DFT results

Within rVV10, C6H6AlIO2 (space group P-1, triclinic) is found to have a frequency of the lowest Γ-point optical mode (negative values denote imaginary frequencies) of 42.41 cm⁻¹.
Pt8Sn (space group I4/mmm, tetragonal) was studied in GFN1-xTB (tight binding), where its frequency of the lowest Γ-point optical mode (negative values denote imaginary frequencies) equals 74.21 cm⁻¹.
V3WC4 (space group P4/mmm, tetragonal) was studied in DFT-PBEsol, where its frequency of the lowest Γ-point optical mode (negative values denote imaginary frequencies) equals 134.0 cm⁻¹.
Within DFT-PBEsol, VMo6Cr (space group Cmmm, orthorhombic) is found to have a frequency of the lowest Γ-point optical mode (negative values denote imaginary frequencies) of 165.0 cm⁻¹.
MnAgGa2Te4 (space group I-42m, tetragonal) was studied in PET-OMat-S (machine-learned potential), where its frequency of the lowest Γ-point optical mode (negative values denote imaginary frequencies) equals 44.42 cm⁻¹.
UCuGa (space group P6_3/mmc, hexagonal) was studied in DFT-r2SCAN (remark: doubtful), where its frequency of the lowest Γ-point optical mode (negative values denote imaginary frequencies) equals 98.65 cm⁻¹.
C6H4S4 (space group P-1, triclinic) (at a pressure of 1 GPa) was studied in HSE06+D3(BJ), where its frequency of the lowest Γ-point optical mode (negative values denote imaginary frequencies) equals 28.36 cm⁻¹.
ZrRuSb (space group P31m, trigonal) was studied in PET-OMat-S (machine-learned potential), where its frequency of the lowest Γ-point optical mode (negative values denote imaginary frequencies) equals 65.34 cm⁻¹.
Within rev-vdW-DF2, In2Ge2O5 (space group P-3m1, trigonal) is found to have a frequency of the lowest Γ-point optical mode (negative values denote imaginary frequencies) of -186.5 cm⁻¹, an E_onset (α = 10 μm⁻¹) of 1.713 eV, a reflectivity at 589 nm of 29.69 %, a refractive index at 589 nm of 3.225, an Im(ñ) at 589 nm of 0.705 and a refractive index at 193 nm of 1.510.
ZrHg2Sb (space group I-4m2, tetragonal) was studied in DFT-r2SCAN, where its frequency of the lowest Γ-point optical mode (negative values denote imaginary frequencies) equals 42.74 cm⁻¹.
BaPbTaNbO6 (space group F-43m) was studied in MACE-MPA-0 (machine-learned potential), where its frequency of the lowest Γ-point optical mode (negative values denote imaginary frequencies) equals 51.50 cm⁻¹.
LaFe2Zn2C (space group P4/mmm, tetragonal) was studied in DFT-PBEsol, where its frequency of the lowest Γ-point optical mode (negative values denote imaginary frequencies) equals 128.7 cm⁻¹.
Y2Li2In (space group P4/mbm, tetragonal) was studied in PET-OMat-S (machine-learned potential), where its frequency of the lowest Γ-point optical mode (negative values denote imaginary frequencies) equals 51.44 cm⁻¹.
Within DFT-PBEsol, W2CoPt (space group Pmmm, orthorhombic) is found to have a frequency of the lowest Γ-point optical mode (negative values denote imaginary frequencies) of 97.83 cm⁻¹.
SnTi3S8 (space group R-3m) was studied in GFN1-xTB (tight binding) (remark: doubtful: it relaxed to a cell whose proportions differ from the given one's by over 8%), where its frequency of the lowest Γ-point optical mode (negative values denote imaginary frequencies) equals 63.43 cm⁻¹.
Within DFT-PBEsol, Hf2CAs (space group P6_3/mmc, hexagonal) is found to have a frequency of the lowest Γ-point optical mode (negative values denote imaginary frequencies) of 77.70 cm⁻¹.